According to the Boltzmann equation for a metal (on r²SCAN's electron-phonon coupling, with PBEsol's spin-orbit correction), HfZrB4 [P6/mmm] (spin-orbit: if heavy) has a phonon-limited resistivity at 300 K in r2SCAN, with any correction for spin-orbit coupling of 5.47 μΩ cm, a phonon-limited resistivity at 300 K along the best direction in r2SCAN, with any correction for spin-orbit coupling of 5.04 μΩ cm, a ratio of the highest to the lowest resistivity by direction in r2SCAN, with any correction for spin-orbit coupling of 1.31, a mean free path of electrons at 300 K in r2SCAN, with any correction for spin-orbit coupling of 44.8 nm, a Drude lifetime of the electrons at 300 K of 43.9 fs and a resistivity at 300 K of a square wire 8 nm wide in r2SCAN, with any correction for spin-orbit coupling of 27.8 μΩ cm.

According to phonons alone in r²SCAN, at 300 K, CuSeS [P2₁3, no. 198] (spin-orbit: if heavy) has a phonon-limited resistivity at 300 K in r2SCAN, with any correction for spin-orbit coupling of 47.25 μΩ cm and a mean free path of electrons at 300 K in r2SCAN, with any correction for spin-orbit coupling of 3.6 nm.

According to phonons alone in r²SCAN, at 300 K, Zr₃B₂N₂ [P6̄m2, no. 187] (spin-orbit: if heavy) has a phonon-limited resistivity at 300 K in r2SCAN, with any correction for spin-orbit coupling of 27.84 μΩ cm and a mean free path of electrons at 300 K in r2SCAN, with any correction for spin-orbit coupling of 8.8 nm.

According to the Boltzmann equation for a metal (on r²SCAN's electron-phonon coupling, with PBEsol's spin-orbit correction), NbSiTe [P4/nmm] (spin-orbit: if heavy) has a phonon-limited resistivity at 300 K in r2SCAN, with any correction for spin-orbit coupling of 28.50 μΩ cm, a phonon-limited resistivity at 300 K along the best direction in r2SCAN, with any correction for spin-orbit coupling of 20.13 μΩ cm, a ratio of the highest to the lowest resistivity by direction in r2SCAN, with any correction for spin-orbit coupling of 8.43, a mean free path of electrons at 300 K in r2SCAN, with any correction for spin-orbit coupling of 7.5 nm, a Drude lifetime of the electrons at 300 K in r2SCAN, with any correction for spin-orbit coupling of 14.6 fs and a resistivity at 300 K of a square wire 8 nm wide in r2SCAN, with any correction for spin-orbit coupling of 36.7 μΩ cm.